| Compound | Case | Theory | Remark | Magnitude of the Si displacement from its lattice site for defect charge -2 [Å] |
|---|---|---|---|---|
| t-zirconium dioxide | Si_Zr | DD-RSH-CAM | this charge state isn't settled | 0.76 |